Calculated properties

crystal	symmetry	system	functional	γ$_{surf}$ [J/m2]
AsCoHf$_{2}$ (10-1) surface	P2$_{1}$/m	-	DFT-r2SCAN	1.67
CoCu$_{2}$O$_{2}$S$_{2}$Sr$_{2}$ (102) surface	I4/mmm	-	DFT-r2SCAN	0.83
MoO$_{6}$Sr$_{2}$Zn (112) surface	I4/m	-	DFT-r2SCAN	1.02
ReNi	P4/mmm	(100) surface, no spin	DFT-r2SCAN	2.84